Simulation summary

r²SCAN+rVV10 with HSE06 band edges predicts that Br_{Se} in Ra2Se3Sr (P-3m1) (site multiplicity 1, Wyckoff letter b, coordinates 0, 0, 0.5) has a transition level above valence band (+1/0) of 2.92 eV and a transition level below conduction band (+1/0) of 0.04 eV.